First-principles data

1. monoclinic HfO2 (P21/c), In on Hf's site, charge +1, spin 1, about C1 symmetry, nucleus: O with 3 Hf at 2.04 to 2.16 Å, 2.65 Å from the atom with the most spin: r²SCAN on HSE06 geometries (remark: a lower, rearranged state exists) ¹⁷O quadrupole coupling constant -1.97 MHz, integrated spin magnetization in the atom's Voronoi volume 0.114 electrons